When a 2D sheet of TiTe$_{5}$ (Cmcm, no. 63) (2 monolayers) is calculated with HSE06+D3(BJ) (remark: doubtful), the work function is 4.3 eV. We ran GFN1-xTB (tight binding) on indium at the silicon position (site 3 of 3) in NbSi$_{7}$C$_{8}$ (P$\bar{4}$m2, no. 115) (on 1 of 14 sublattice sites) and found that its DOS near E$_{F}$ (about ±0.4 eV) is 0.334 states/eV per atom. We ran HSE on Ag$_{2}$CdSiS$_{3}$Te (Cm, no. 8) and found that its calculated smallest direct gap is 1.743 eV and its reciprocal of the direction-averaged inverse hole effective mass is 0.788 mₑ. When the neutral indium vacancy (next to 2 As and 2 Sb) in ordered InAs$_{0.75}$Sb$_{0.25}$ (P$\bar{4}$m2, no. 115) (32-atom supercell, elemental reference states) is calculated with GGA-PBEsol (remark: doubtful), the defect formation energy is 2.1 eV. We ran r²SCAN on a TiNiCuAl(110) slab (F$\bar{4}$3m, no. 216) (d$_{slab}$ = 8.3 Å) and found that its ⟨d$_{NN}$⟩ is 2.480 angstrom, its geometric slab thickness excluding atomic radii is 6.369 angstrom and its smallest interatomic separation is 2.409 angstrom. We ran GGA-PBEsol on a CrB$_{4}$(001) slab (Pnnm, no. 58) (d$_{slab}$ = 5.7 Å) and found that its DOS near E$_{F}$ (about ±0.2 eV) is 0.505 states/eV per atom. We ran r²SCAN+rVV10 on S substituting for O in BaB2GeO6 (R-3) (1 in 24) and found that its substitution energy is 4.1 eV. We ran r²SCAN+rVV10+SOC on antimony at the bismuth position in Ti$_{4}$MoBi (C2/m, no. 12) (on 1 of 6 sublattice sites) and found that its DOS near E$_{F}$ (about ±0.4 eV) is 0.759 states/eV per atom. We ran BEEF-vdW on Y$_{2}$BiO$_{2}$ (I4/mmm, no. 139) and found that its DOS near E$_{F}$ (about ±0.4 eV) is 0.130 states/eV per atom. When a sheet of In2SiS3 (P-1) (2 layers) is calculated with HSE, the CBM depth below vacuum is 2.7 eV. When Ca2SOCl2 (C2) is calculated with HSE06+D3 (remark: doubtful: the cell and its end members may not have kept one structure), the alloy formation enthalpy from the C2/m parent compounds CaOCl and CaSCl is -54.52 meV per atom. When Mo$_{5}$B$_{2}$As (I4/mcm, no. 140) is calculated with GGA-PBEsol, the mean atomic volume is 13 Å^3/atom. We ran LDA on a Sc$_{4}$Pt$_{2}$Ag(0001) slab (R$\bar{3}$m, no. 166) (d$_{slab}$ = 22.2 Å) and found that its work function is 2.1 eV. We ran r²SCAN on a Hf$_{2}$PdSi$_{2}$(100) slab (C2/m, no. 12) (d$_{slab}$ = 13.4 Å) and found that its work function is 4.1 eV. When the (100) surface of Nb2MnSi2 (P4/mbm) (12.6 Å film) is calculated with GGA-PBEsol (remark: not the ground state), the γ$_{surf}$ is 2.9 J/m^2. We ran PBEsol+U on a BeZnTe$_{2}$(010) slab (Pna2$_{1}$, no. 33) (d$_{slab}$ = 16.5 Å) and found that its calculated band gap is 2.0 eV. We ran MS-B86bl on cadmium at the zinc position in CuZnAs (F$\bar{4}$3m, no. 216) (on 1 of 8 sublattice sites) and found that its DOS near E$_{F}$ (about ±0.4 eV) is 0.243 states/eV per atom. When BaCe$_{2}$ZnS$_{5}$ (I4/mcm, no. 140) is calculated with r²SCAN0, the calculated ε(lowest unoccupied) − ε(highest occupied) is 2.555 eV and the largest on-site spin moment is 0.976 μ_B. When the (110) surface of Ti5WCo4 (P4/mmm) (8.5 Å film) is calculated with HISS (remark: doubtful: it includes the strain energy of another functional's geometry), the γ$_{surf}$ is 2.2 J/m^2. We ran LDA on a Ti$_{3}$MoCo$_{2}$(101) slab (P4/mmm, no. 123) (d$_{slab}$ = 8.6 Å) and found that its calculated band gap is 0.0 eV. When Ga2Al3P4As (Imm2) is calculated with HSE, the calculated maximum bandgap in the neighbourhood of the Fermi energy is 2.195 eV and the calculated ε(lowest unoccupied) − ε(highest occupied) is 2.195 eV. We ran rVV10 on Sn5S8Se2 (C2/m) and found that its isotropic shear modulus μ (Hill approximation) is 19.72 GPa, its isotropic Young's modulus in the Voigt–Reuss–Hill (VRH) scheme is 49.96 GPa and its polycrystalline Poisson's ratio ν (Hill average) is 0.267. We ran HSE on tin at the lead position in Y$_{2}$Au$_{2}$Pb (P4$_{2}$/mnm, no. 136) (on 1 of 8 sublattice sites) (remark: doubtful: it includes the strain energy of another functional's geometry) and found that its substitution energy is -0.3 eV. We ran HSE on chlorine at the oxygen position (2-fold site) in Rb$_{3}$NaW$_{2}$O$_{8}$ (P$\bar{3}$m1, no. 164) (on 1 of 24 sublattice sites) and found that its calculated maximum bandgap in the neighbourhood of the Fermi energy is 3.118 eV, its calculated ε(lowest unoccupied) − ε(highest occupied) is 2.398 eV and its total magnetic moment per cell is 1 μ_B. When CaBiO$_{2}$I (Cmcm, no. 63) is calculated with r²SCAN (remark: doubtful), the reciprocal of the direction-averaged inverse hole effective mass is 0.855 mₑ. We ran r²SCAN on a Ti$_{5}$O$_{2}$(001) slab (C2/c, no. 15) (d$_{slab}$ = 5.4 Å) and found that its ⟨d$_{NN}$⟩ is 2.009 angstrom, its geometric slab thickness excluding atomic radii is 3.499 angstrom and its smallest interatomic separation is 1.925 angstrom. We ran HSE on a 2D sheet of In$_{4}$TeSe$_{2}$S and found that its enthalpy of formation is -0.6 eV atom⁻¹. We ran HSE on the (010) surface of NbCrTe5 (P21/m) (9.3 Å film) and found that its ionization potential (IP) is 5.1 eV. We ran GGA-PBEsol on a Ca$_{3}$Co$_{4}$Ga$_{2}$(010) slab (C2/m, no. 12) (d$_{slab}$ = 4.1 Å) and found that its γ$_{surf}$ is 1.3 J/m^2. When ordered Ge$_{2.5}$Si$_{4.5}$C (Pmm2, no. 25) is calculated with r²SCAN, the DOS near E$_{F}$ (about ±0.4 eV) is 0.031 states/eV per atom. When the (001) surface of NiTi (Pnma) (10.1 Å film) is calculated with SevenNet-l3i5 (machine-learned potential), the γ$_{surf}$ is 1.3 J/m^2. When CuAgP$_{2}$Se$_{2}$ (Pmc2$_{1}$, no. 26) is calculated with r²SCAN-L (remark: doubtful: it includes the strain energy of another functional's geometry), the enthalpy of formation is -0.1 eV atom⁻¹.